Calculated properties

crystal & space group & case & functional & remark & net spin magnetic moment per cell [μ_B] & largest local spin magnetic moment μ_spin [μ_B] \\
\hline
Y2MnS4 & I41/amd & substitutional zirconium impurity at the yttrium site (Zr_Y), 1 in 8 & mBEEF & doubtful: the moment doesn't fit the electron count, so bands are partly filled on this k-mesh & 19.1 & 4.445 \\
SiGe2N4 & P21/m & substitutional boron impurity at the germanium site (B_Ge) (site 2 of 2), 1 in 8 & TPSS & doubtful: the moment doesn't fit the electron count, so bands are partly filled on this k-mesh & 0.557 & 0.233 \\
CuCoSnS4 & Imma & substitutional antimony impurity at the cobalt site (Sb_Co), 1 in 4 & BEEF-vdW & doubtful: the moment doesn't fit the electron count, so bands are partly filled on this k-mesh & 1.277 & 0.590 \\
In3GaP2As2 & P-4m2 & substitutional lead impurity at the indium site (Pb_In) (site 3 of 3), 1 in 12 & GGA-PBEsol & doubtful & 0.203 & 0.024 \\